First-principles data

InZn₂AgS₄ (space group No. 121)
functional: DFT-r2SCAN
cell volume per atom: 21.9 Å³ per atom